Calculated properties

At the PBEsol level, cadmium(II) telluride (CdTe) (F-43m, No. 216) (stretched along [211], otherwise unconstrained) shows a true tensile stress (at 1% tensile strain) of 0.40 GPa, a true tensile stress (at 2.5% tensile strain) of 1.00 GPa, a true tensile stress (at 5% tensile strain) of 2.06 GPa, a true tensile stress (at 7.5% tensile strain) of 3.09 GPa, a true tensile stress (at 10% tensile strain) of 4.08 GPa and a true tensile stress (at 12.5% tensile strain) of 4.99 GPa.

According to dielectric-dependent range-separated hybrid r2SCAN, As_Se in free-standing monolayer 1T-HfSe2 (remark: depends on the cell's size; a charge is only barely stable; such values missed their lab check) has a transition level above valence band (+2/+1) of 0.02 eV, a transition level below conduction band (+2/+1) of 2.03 eV and a transition level relative to the vacuum level (+2/+1) of -6.47 eV.